First-principles data

Q: What does r2SCAN give for RuBC in Pmm2 (1 + 1 superlattice)?
A: The mean separation ⟨d⟩ between carbon and its 3 closest neighbors is 1.570 Å.